{"formula": "zinc-blende GaAs", "sg": "F-43m", "case": "Se on As's site next to Si on As's site, charge 0, Cs symmetry, local vibrational mode: the 3rd highest of 3, mainly a stretch of Ga-Si", "xc": "DFT-r2SCAN", "isotope shift of the harmonic wavenumber (³⁰Si in place of ²⁸Si at the defect's Si) [cm-1]": -10.0}